{"formula": "Ga2AsSb", "sg": "I-42d, no. 122", "xc": "DFT-r2SCAN", "mean atomic volume [Å³/atom]": 25.6}